{"formula": "Ca2MgAs2", "sg": "Cmc21", "case": "Li on Ca's site, site 4a at 0 0.03 0, in the growth that favours it most", "xc": "r2SCAN+rVV10 with HSE06 band edges", "formation energy with the Fermi level at midgap [eV]": 0.77}
{"formula": "double perovskite Ca3TeO6", "case": "lithium incorporated on the calcium sublattice (LiCa), lattice site 2a (0 0 0), growth environment most favourable for its incorporation", "xc": "r2SCAN with HSE06 band edges", "remark": "further charges may be stable", "formation energy with the Fermi level at midgap [eV]": -0.01}